At the RPBE//r2SCAN+rVV10 level, the reaction GaBr2* + F* + SiBr4(g) → GaBr3* + SiFBr3(g) at the added Ga atom (originally bonded to 6 F) on GaF₃(011̄2) carrying one additional GaF₃ formula unit (2.01 nm² supercell) (remark: not checked against measurements; a state may be metastable) shows a ΔE_uptake of the ligand of -0.55 eV.
At the rev-vdW-DF2//r2SCAN+rVV10 level, the reaction AlBr* + F* + HBr(g) → AlBr2* + HF(g) at a top Al atom (originally bonded to 5 F) on α-AlF₃ (112̄0) (1.39 nm² supercell) (remark: not checked against measurements; a state may be metastable) shows a ΔE_uptake of the ligand of 0.81 eV.